Ga4BNP4 in Cm, (010) surface, 7.2 Å film by DFT-PBEsol → E_vac − E_CBM 4.20 eV
In2V2O7 in C2/m, (110) face, d_slab = 10.3 Å by DFT-r2SCAN → E_vac − E_CBM 4.61 eV
PbS in P6_3/mmc, (11-20) face, d_slab = 12.2 Å by DFT-HSE06 → E_vac − E_CBM 3.48 eV [lab value: PbS (Fm-3m): electron affinity 4.6 eV (300 K)]
ordered In0.25Al0.75P0.5As0.5 in R3m, (11-20) face, d_slab = 10.0 Å by DFT-r2SCAN → E_vac − E_CBM 4.35 eV
Ac2Cu2O5 in C2/m, (110) face, d_slab = 7.8 Å by DFT-PBEsol → E_vac − E_CBM 2.84 eV
BaCaPb in P4/nmm, (101) face, d_slab = 13.3 Å by DFT-HSE06 → E_vac − E_CBM 3.74 eV
Li2NiO3 in C2/m, (010) face, d_slab = 4.2 Å by DFT-r2SCAN (remark: doubtful) → E_vac − E_CBM 5.47 eV
NiC4N2H8O4 in C2/m, freestanding sheet, layer count 1 by rVV10 → E_vac − E_CBM 3.68 eV
ordered Hg0.5Zn0.5Se0.25Te0.75 in P3m1, (11-20) face, d_slab = 6.6 Å by WC → E_vac − E_CBM 3.97 eV
Y2ScN3 in P-3m1, (11-20) face, d_slab = 5.0 Å by DFT-r2SCAN → E_vac − E_CBM 2.69 eV
SrO2 in Immm, (110) face, d_slab = 9.1 Å by HISS → E_vac − E_CBM 0.73 eV
MgAg2GeS4 in I-4, (100) face, d_slab = 5.6 Å by r²SCAN+rVV10 → E_vac − E_CBM 3.78 eV